r2SCAN ΔSCF on r2SCAN+rVV10 geometries predicts that a surface Hf atom (bonded to 5 O, and to C of the adsorbate; 0.7 Å below the adsorbate-free surface's top heavy atom) beside intact adsorbed InMe3 on bare m-HfO2(001) surface (surface concentration Γ = 0.95 nm⁻²) (remark: its lab check passed, but had no case like this; the surface is metastable, as it has a lower form; its calibration, in a metal, may not carry over; less sure for a transition metal in a compound) has a core-level Hf 4f7/2 binding energy (from the vacuum level of the adsorbate-free surface, calibrated to one measured line) of 22.13 eV.